hydroxylated α-Al2O3(0001), with 15.3 bridging OH per nm², reaction O-H* + SnMe4 → O-SnMe3* + CH4 (first ligand exchange), 1.37 nm² cell by r²SCAN+rVV10 → H-C distance at the transition state (a bond that the reaction forms) 1.50 Å, Sn-O distance at the transition state (a bond that the reaction forms) 3.49 Å, O-H distance at the transition state (a bond that the reaction breaks) 1.16 Å, Sn-C distance at the transition state (a bond that the reaction breaks) 3.00 Å, lower bound on the transition state's imaginary frequency 758 cm-1
H interstitial near the interface between Al2O3 and In-terminated InP(001), 1.5 Å into the InP from interface 2, the lower cation-terminated (001) face of InP against Al2O3, bonded to 1 P at charge +1, bonded to 2 In at charge -1 by TASK (remark: one site in one model; a metastable level in HSE06; the same calculation in HSE06 missed its lab check) → transition level above valence band of InP (+1/0) 1.71 eV, transition level above valence band of InP (0/-1) 1.12 eV
a-In–Ga–Zn–O with cation ratio In:Ga:Zn = 1:2:1, metal with a share of the trapped electrons at interstitial H (charge -1; with two electrons trapped on metals) by LAK ΔSCF on r²SCAN geometries (remark: not checked against measurements; a learned potential made the glass; without the cell's charged background, about 0.2 eV higher per unit of positive charge; some sites may ionize in a larger cell; most sites include a lasting rearrangement of the glass; most sites are probably less stable than at charge +1) → core-level In 3d binding-energy shift (relative to its element's mean in the defect-free film, mean over the 9 sites where it's bonded to 3 O) -0.33 eV, core-level In 3d binding-energy shift (relative to its element's mean in the defect-free film, mean over the 13 sites where it's bonded to 4 O) -0.44 eV, core-level In 3d binding-energy shift (relative to its element's mean in the defect-free film, mean over the 4 sites where it's bonded to 5 O) -0.40 eV
Ge(100)-(2×1), with one H on each dimer atom, recoil ejection of GeH from the surface, kick along the outward normal to the group GeH as a whole, which has 3 Ge-Ge bonds to the surface and whose Ge lies 1.45 Å below the highest atom, 1.28 nm² cell at 0 K by r²SCAN (remark: Bader's method divides the host's own bonds unreliably) → Bader charge of the kicked Ge (before the kick) 0.28 e, mean Bader charge of the Ge bonded to it (before the kick) 0.09 e
reaction Rh(hfac)(CO)2* + O* → Rh(CF3C(O)CC(CF3)O)(CO)2* + OH* on Rh(111) precovered with 7.6 O per nm², 1.57 nm² cell, hfac: hexafluoroacetylacetonate by optB88-vdW//rev-vdW-DF2 (remark: the same calculation in rev-vdW-DF2 missed its lab check on clean surfaces' barriers; the layer rearranges into a higher form than its reference, and a lower one may exist; the layer has a lower arrangement that the search missed; the barrier may be too high, as the path starts above the reactants' lowest state; the search may have missed a lower arrangement of the layer) → activation barrier from the separately adsorbed reactants 2.71 eV
bixbyite yttrium(III) oxide, defect pair of a Hf substitutional on Y and a Hf substitutional on Y, charge -1, spin 1/2, on the Y site with 6 O at a mean 2.28 Å and the Y site with 6 O at a mean 2.28 Å, about C1 symmetry, nucleus: O with 4 Y at 2.23 to 2.27 Å, 4.42 Å from the atom with the most spin by r²SCAN on HSE06 geometries (remark: in a test radical the isotropic part was over 25% off the all-electron value) → isotropic ¹⁷O hyperfine coupling a -15.4 MHz, axial ¹⁷O hyperfine coupling b (A∥ = a + 2b) -3.61 MHz
otherwise H-terminated Si(001)-(2×1) with nonrebonded SB steps, reaction Ga(CH3)3(g) → Ga(CH3)2* + CH3* (dissociative adsorption) at two neighbouring atoms of a step's edge (bare Si and bare Si), lateral cell area of 4.73 nm² by HSE06-D3(BJ)//r²SCAN+rVV10 (remark: not checked against measurements) → reaction energy (from the separated reactants to the product) -3.06 eV
GaAs (F-43m), Se on As's site at the Ga core of the 90° Shockley partial, Burgers vector 1/6⟨112⟩, line along ⟨110⟩, glide plane (111), core structure: glide set, with the double-period reconstruction, one defect per 16.0 Å of line by r²SCAN (remark: this method missed its lab check in Si; includes the potential of a charged line, which depends on the cell) → binding energy to the dislocation (positive if they attract, charge +1) 0.55 eV